Computed values

GGA-PBEsol gives CaSrTi2O6 (space group No. 25) (remark: doubtful) an orientationally averaged effective hole mass (harmonic average) of 1.335 m₀. DFT-LDA predicts that ScB7N8 (space group Cm) (+3% uniaxial strain along [010]) (remark: doubtful) has an orientationally averaged effective hole mass (harmonic average) of 1.965 m₀. GLLB-SC gives TiO2-II (space group No. 60) an orientationally averaged effective hole mass (harmonic average) of 1.281 m₀. Experiment gives TiO2 (anatase, I41/amd) a hole mass of 0.8 m_e. GGA-PBEsol gives Mg2CdZn5Se8 (space group No. 160) (-2% biaxial strain in the (0001) plane) an orientationally averaged effective hole mass (harmonic average) of 0.425 m₀, an E_strained − E_unstrained of 6.215 meV atom⁻¹ and a ⟨σ_∥⟩ (tension positive) of -2.034 GPa. r2SCAN+D4 gives lithium formate monohydrate (LiCH3O3) (remark: doubtful) an orientationally averaged effective hole mass (harmonic average) of 6.093 m₀. PBE+D3(BJ) gives W3MoSe8 (space group Pmm2) (+1.2% uniaxial strain along [010]) an orientationally averaged effective hole mass (harmonic average) of 0.919 m₀, an E_strained − E_unstrained of 0.541 meV atom⁻¹ and an axial stress under uniaxial loading (tensile positive) of 0.705 GPa. PBEsol+SOC gives Cd3MgS2Se2 (space group No. 35) an orientationally averaged effective hole mass (harmonic average) of 0.298 m₀. GGA-PBE predicts that HfTi3O8 (space group Cmmm) (+3% biaxial strain in the (010) plane) has an orientationally averaged effective hole mass (harmonic average) of 2.553 m₀, an E_strained − E_unstrained of 32.58 meV atom⁻¹ and a ⟨σ_∥⟩ (tension positive) of 14.93 GPa. r2SCAN+D3(BJ) predicts that BaSrTi2O6 (space group No. 123) (-0.5% uniaxial strain along [001]) (remark: doubtful) has an orientationally averaged effective hole mass (harmonic average) of 1.183 m₀. DFT-LDA gives InGe2TaO6 (space group No. 225) (remark: doubtful) an orientationally averaged effective hole mass (harmonic average) of 1.512 m₀. PBE+D3 predicts that CsLiZnF4 (space group No. 123) (at 4 GPa) has an orientationally averaged effective hole mass (harmonic average) of 1.429 m₀. GGA-PBEsol gives PbAl2ZrO6 (space group R32) an orientationally averaged effective hole mass (harmonic average) of 1.246 m₀. GGA-PBEsol predicts that Ge3Si3N8 (space group No. 5) (-1% biaxial strain in the (010) plane) (remark: doubtful) has an orientationally averaged effective hole mass (harmonic average) of 1.337 m₀. WC gives Al3AsSb2 (space group Imm2) an orientationally averaged effective hole mass (harmonic average) of 0.167 m₀. r²SCAN gives Ga3AlO6 (space group No. 146) (+1.6% biaxial strain in the (0001) plane, other dimensions held) an orientationally averaged effective hole mass (harmonic average) of 1.638 m₀ and a ⟨σ_∥⟩ (tension positive) of 9.378 GPa. r²SCAN predicts that MgSiAs2O8 (space group No. 38) (-1% uniaxial strain along [010]) (remark: doubtful) has an orientationally averaged effective hole mass (harmonic average) of 3.098 m₀. GGA-PBEsol gives Na2PdC2 (space group No. 164) (-1% biaxial strain in the (0001) plane) (remark: doubtful) an orientationally averaged effective hole mass (harmonic average) of 0.751 m₀. r²SCAN gives LaYScAlO6 (space group No. 146) (+1.6% biaxial strain in the (10-10) plane) (remark: doubtful) an orientationally averaged effective hole mass (harmonic average) of 1.747 m₀. GGA-PBEsol gives K2PdC2 (space group No. 164) (remark: doubtful) an orientationally averaged effective hole mass (harmonic average) of 0.732 m₀. PBE+D3(BJ) predicts that Sn3Ge3N8 (space group No. 166) (+2.25% biaxial strain in the (0001) plane, other dimensions held) (remark: doubtful) has an orientationally averaged effective hole mass (harmonic average) of 1.082 m₀. WC predicts that ScIn2GaN4 (space group No. 156) (+2.4% biaxial strain in the (0001) plane, other dimensions held) has an orientationally averaged effective hole mass (harmonic average) of 0.330 m₀. GGA-PBE gives BaSrCd4As4 (space group No. 164) (at 1 GPa) (remark: doubtful: the gap is so narrow that the bands may be inverted) an orientationally averaged effective hole mass (harmonic average) of 0.059 m₀. PBE+D3(BJ) predicts that AlB3N4 (space group No. 44) (at 2 GPa) (remark: doubtful) has an orientationally averaged effective hole mass (harmonic average) of 1.131 m₀. GGA-PBEsol predicts that ScGaAl2N4 (space group Cm) has an orientationally averaged effective hole mass (harmonic average) of 1.686 m₀.